## MnFePtNi5 (Pmmm, No. 47), rhenium incorporated on the manganese sublattice, 1 in 4
r²SCAN results
substitution energy: 1.6 eV

## RuIrCo4 (Amm2), (010) surface, 3.9 Å film
GGA-PBEsol results
surface energy: 3.1 J/m²

## Nb6Mo5Ru (Immm), (001) surface, 20.3 Å film
r²SCAN results
mean distance to the nearest neighbour: 2.742 Å
distance between the film's outermost nuclei: 18.02 Å
shortest distance between two atoms: 2.692 Å

## Sr2Ag (0 0 1) (C2/m, No. 12), 15.0 Å film
HSE results
calculated band gap: 0.0 eV

## CdZn3STe3 (Pm), neutral S-on-Te antisite (site 1 of 3), 32-atom cell
LDA results
calculated widest gap near the Fermi level: 0.720 eV
calculated gap between filled and empty levels: 0.720 eV

## MoPt4 (I4/mmm, No. 139)
HSE results
calculated band gap: 0.0 eV

## CaRhSiN (P4/nmm, No. 129), neutral nitrogen on the silicon site, 32-atom cell
HISS results
density of states within about 0.4 eV of the Fermi level: 0.106 states/eV per atom

## Rh2Pd3 (0001) (R-3m, No. 166), 11.1 Å film
mBEEF results
work function: 5.2 eV

## Hg3STe2 (Cmc2_1, No. 36)
Stillinger-Weber (force field) results
bulk modulus: 48 GPa

## Pt3Si (C2/m), Al substituting for Si, 1 in 8
GGA-PBEsol results
substitution energy: -0.5 eV

## Sr3Al2Ge4 (1 1 0) (C2/m, No. 12), 7.9 Å film
optB88-vdW results
work function: 3.1 eV

## Bi3AsS3 (P2_1/m, No. 11), tin incorporated on the arsenic sublattice, 1 in 4
HSE results
remark: doubtful: it includes the strain energy of another functional's geometry
substitution energy: 1.5 eV